DFT results

| formula | space group | case | method | remark | result |
|---|---|---|---|---|---|
| CoPdNi | #156 | - | DFT-r2SCAN | - | formation energy per atom 0.07 eV atom⁻¹ |
| (101̄0) SrPtIn surface | #189 | 19.7 Å slab | DFT (LDA) | doubtful: it includes the strain energy of another functional's geometry | surface energy γ 1.08 J/m^2 |
| (1 0 0) YRuSn₃ surface | #107 | 7.0 Å slab | DFT-r2SCAN | doubtful: the cell's symmetry or starting geometry may have kept it from a lower structure | vacuum work function 4.22 eV |
| Ba₃SnCl₂ | #71 | - | PET-OMat-S (machine-learned potential) | - | lowest zone-center optical phonon frequency (negative if imaginary) 35.22 cm⁻¹ |
| InN | I4/mmm | neutral N vacancy, under -2.4% of biaxial strain in the (001) plane, 32-atom cell, In-rich | PET-OMat-S (machine-learned potential) | - | formation enthalpy 1.70 eV |
| Fe₄Co₃ | - | (001) surface slab, parent-cubic {100} orientation, thickness of about 10 Å, with replacement of the outermost iron by ruthenium | PBEsol+SOC | - | net spin moment 1.83 μB per atom |
| (0 0 1) Sc₂TiNbGe₂ surface | #115 | 22.0 Å slab | TASK | - | electronic DOS in a window of about ±0.2 eV centered on the Fermi energy 0.581 states/eV per atom |
| Ge3SSeTe | P1 | - | LC-ωPBE | - | computed max. energy gap near EF 3.982 eV; computed energy gap between occupied and unoccupied states 3.982 eV |
| Hf₆CN₅ | #10 | neutral N vacancy (V_N) (site 1 of 3), periodic cell with 24 atoms | DFT-r2SCAN | - | electronic DOS in a window of about ±0.4 eV centered on the Fermi energy 0.287 states/eV per atom |
| (1 1 0) La₂Ni₃Si₂ surface | #12 | 10.4 Å slab | HISS+SOC | doubtful: it includes the strain energy of another functional's geometry | surface energy γ 1.35 J/m^2 |
| TbNi₂B₂C | #139 | - | PBEsol+SOC | - | net spin moment 0.96 μB per atom |
| SrAuAs | #187 | Hg substituting for Au (Hg_Au) (site 2 of 2), substitution level 1/12 | r2SCAN+SOC | - | electronic DOS in a window of about ±0.4 eV centered on the Fermi energy 0.149 states/eV per atom |
| CaTlI₃ | - | two-dimensional crystal | DFT (LDA) | - | IP 6.03 eV |
| Li₂PdSb | #216 | - | r2SCAN+SOC | - | electronic DOS in a window of about ±0.4 eV centered on the Fermi energy 0.300 states/eV per atom |
| LaGa3Al | I4mm | - | DFT-HSE06 | - | electronic DOS in a window of about ±0.4 eV centered on the Fermi energy 0.320 states/eV per atom |
| TiMo₂Al₂ | - | (100) surface slab, thickness: approx. 10 Å, indexing: ordered cell, substitution: Pt for outermost Al | BEEF-vdW | - | vacuum work function 4.53 eV |